Computed values

## O vacancy near the interface in Hf0.5Zr0.5O2/SiO2/Si(001), 0.8 Å into the amorphous SiO2 from interface 3, the second interface of SiO2 with Hf0.5Zr0.5O2, at a site bonded to 1 Hf + 1 Si + 1 Zr
TASK results
remark: one site in one model; shallow levels aren't counted; the defect moves or rebonds away from this site
stable charge across the gap of Si: 0.00 e

## interstitial O near the Si(001)/Si4O5N2 interface, 0.5 Å into the Si from interface 2, bonded to 2 Si at charge 0
r2SCAN results
remark: one site in one model; shallow levels aren't counted
stable charge across the gap of Si: 0.00 e

## near-interface Si dangling bond with three O back-bonds at SiO2/Si(001), in the amorphous SiO2, 3.1 Å away from interface 1
r2SCAN results
remark: one site in one model; shallow levels aren't counted
stable charge across the gap of Si: 0.00 e

## nitrogen vacancy near the interface of silicon (001) with Si3N4, 3.3 Å deep in the a-Si3N4 layer measured from interface 2, bonded to 3 Si
r2SCAN results
remark: one site in one model; shallow levels aren't counted
stable charge across the gap of Si: -1 e

## a Si dangling bond (backed by two N and one O) near the interface of Si2N2O on Si(001), 3.4 Å into the amorphous Si2N2O from interface 2
HISS results
remark: one site in one model; shallow levels aren't counted
stable charge across the gap of Si: 1 e

## Si dangling bond (backed by three Si) with added OH near the interface of HfO2 on Si(001), interface 2 (lower Si(001) face in contact with HfO2), 0.7 Å into the Si
HSE06 results
remark: one site in one model; shallow levels aren't counted; a lower structure may be missing; the passivant also bonds to other atoms; a nearby site is lower; a lower state of another sort isn't counted
stable charge across the gap of Si: 0.00 e

## Si dangling bond (backed by two Si and one O) with added NH2 near the interface of HfO2/SiO2 on Si(001), 0.6 Å below the upper SiO2/Si(001) interface (interface 1), in the Si
r2SCAN results
remark: one site in one model; shallow levels aren't counted; a lower structure may be missing
stable charge across the gap of Si: 0.00 e